Ba2SrMgO (space group #123), Ca-on-Ba substitution, 1 in 12 by HSE06 hybrid DFT -> substitution energy -0.08 eV
CaLa5 (space group #123), Hf-on-Ca substitution, 1 in 4 by SevenNet-l3i5 (machine-learned potential) -> substitution energy 1.07 eV
Ag2In2GeSe6 (space group #9), Al-on-Ge substitution, 1 in 4 by r²SCAN+D3(BJ) (remark: doubtful: it includes the strain energy of another functional's geometry) -> substitution energy -0.85 eV
NbSe2 (space group P63/mmc), Ca substituting for Nb (site 2 of 2), 1 in 12 by rVV10 -> substitution energy 0.38 eV
ZrNbRu2 (space group P4/mmm), Ti substituting for Zr, 1 in 8 by BEEF-vdW (remark: doubtful: it includes the strain energy of another functional's geometry) -> substitution energy -0.06 eV
Ba2SrAu (space group #123), Ca-on-Ba substitution, 1 in 16 by MACE-MPA-0 (machine-learned potential) -> substitution energy 0.07 eV
RaB2SnO6 (space group #148), Zr-on-Sn substitution, 1 in 7 by r²SCAN+rVV10+SOC (remark: doubtful: it includes the strain energy of another functional's geometry) -> substitution energy -5.68 eV
Mg4Pd3In (space group #123), Ag-on-Mg substitution, 1 in 16 by TM (remark: doubtful: it includes the strain energy of another functional's geometry) -> substitution energy 0.53 eV
Cs4KLiFe2F12 (space group #166), Mn-on-Fe substitution, 1 in 4 by r²SCAN+rVV10 (remark: doubtful: it includes the strain energy of another functional's geometry) -> substitution energy -0.90 eV
LaSe2 (space group #12), As-on-Se substitution (next to 4 La and 1 Se), 1 in 16 by PBEsol+D3(BJ) (remark: doubtful: it includes the strain energy of another functional's geometry) -> substitution energy 1.84 eV
InGaZnO4 (space group R3m), Ir substituting for Ga, 1 in 4 by optB88-vdW (remark: doubtful: it includes the strain energy of another functional's geometry) -> substitution energy 5.56 eV
YbAl2 (space group Fd-3m), Ni substituting for Al, 1 in 16 by MACE-MPA-0 (machine-learned potential) -> substitution energy -0.38 eV
V3Ir5 (space group #38), Rh-on-Ir substitution (site 2 of 3), 1 in 20 by r2SCAN meta-GGA -> substitution energy 0.19 eV
Ca2TiNi3As4 (space group #21), P-on-As substitution (site 2 of 3), 1 in 12 by HSE06 hybrid DFT -> substitution energy -0.33 eV
Sn2S3, Cl substituting for S (2-fold site) in a sheet, 1 in 18 by MACE-MPA-0 (machine-learned potential) -> substitution energy -1.04 eV
W3MoSSe7 (space group #6), Bi-on-Se substitution (site 6 of 7), 1 in 14 by PET-OMat-S (machine-learned potential) (remark: doubtful: it includes the strain energy of another functional's geometry) -> substitution energy 1.72 eV
CaAg2Se2 (space group #164), Bi-on-Ca substitution, 1 in 6 by DFT-LDA (remark: doubtful: it includes the strain energy of another functional's geometry) -> substitution energy 4.75 eV
ZrTeS4 (space group #31), As-on-S substitution (site 1 of 4), 1 in 16 by rev-vdW-DF2 -> substitution energy 2.20 eV
tetragonal SrTiO3 (space group I4/mcm), K substituting for Sr, 1 in 8 by HSE06 hybrid DFT -> substitution energy 5.43 eV
Bi3Sb3S2Te7 (space group #1), As-on-Te substitution (site 1 of 7), 1 in 14 by mBEEF (remark: doubtful: it includes the strain energy of another functional's geometry) -> substitution energy 1.02 eV
Rb4AuICl2 (space group #10), S-on-Cl substitution (site 2 of 2), 1 in 8 by r²SCAN+D3(BJ) (remark: doubtful: it includes the strain energy of another functional's geometry) -> substitution energy 3.30 eV
ZnCr2SnO6 (space group #146), F-on-O substitution (site 2 of 2), 1 in 24 by r2SCAN meta-GGA -> substitution energy 0.85 eV
Rh2NiSn (space group Fm-3m), Pt substituting for Ni, 1 in 8 by DFT (PBEsol) -> substitution energy 0.18 eV
MgRh4ZnGa2 (space group #123), Hg-on-Zn substitution, 1 in 4 by DFT-LDA (remark: doubtful: it includes the strain energy of another functional's geometry) -> substitution energy 1.41 eV